First-principles data

DFT-r2SCAN predicts that lithium monoarsenide in P2₁/c has an energy of the decomposition reaction yielding solid As of 0.07 eV per As atom and a first-step mass loss due to As release of 61.0 %.

DFT-r2SCAN predicts that Ga₁₂MnY₄ in Im3̄m has a volume per atom of 18.6 Å³/atom.

derived from r²SCAN and from the RPA on the volume (on r²SCAN's orbitals) predicts that Ag₃SbS₄ in I4̄2m has a contraction due to the RPA correction of 0.7 %.

r²SCAN+DMFT at 600 K, paramagnetic gives MgNiAs2O6 in P1 (double counting: following, bands: r2scan, kelvin: 600) a DMFT band gap in the paramagnetic phase of 4.7 eV, a largest persistent on-site moment along one axis in the paramagnetic DMFT solution of 1.88 μ_B and a max. local √⟨m_z²⟩ (DMFT) of 1.91 μ_B.